Calculated properties

A bromine dopant on a tellurium site (site 2 of 3) in trigonal ordered GaTe0.75Se0.25 in P3m1 (1 in 12) was studied in r2SCAN+D3(BJ) (remark: doubtful), where its substitution energy E_sub equals 0.4 eV.
B substituting for Si (site 4 of 4) in SnSi4Ge5 in Cm (1 in 12) was studied in PBEsol, where its substitution energy E_sub equals 0.9 eV.
A tin dopant on an aluminum site in orthorhombic Ga2AlAsSb2 in Imm2 (1 in 5) was studied in PBEsol+D3(BJ) (remark: doubtful: it includes the strain energy of another functional's geometry), where its substitution energy E_sub equals 1.0 eV.
A tungsten dopant on a vanadium site in monoclinic TiVSi4 in P2_1/m (1 in 4) was studied in PET-OMat-S (machine-learned potential), where its substitution energy E_sub equals 0.9 eV.
Within r2SCAN, an indium dopant on a rhenium site in orthorhombic MoReS2Te2 in Imm2 (1 in 4) is found to have a substitution energy E_sub of 1.1 eV.
Within PBEsol, a molybdenum dopant on a vanadium site in tetragonal Li2CuVS4 in P-42m (1 in 4) is found to have a substitution energy E_sub of 1.7 eV.
A bismuth dopant on a tellurium site (site 3 of 3) in trigonal ordered WSe0.5Te1.5 in P3m1 (1 in 12) was studied in LDA (remark: doubtful: it includes the strain energy of another functional's geometry), where its substitution energy E_sub equals 1.5 eV.
Within SevenNet-l3i5+D3(BJ) (machine-learned potential), Sb substituting for Sn in Ba2ZrSnO6 in P4/mmm (1 in 4) is found to have a substitution energy E_sub of 0.8 eV.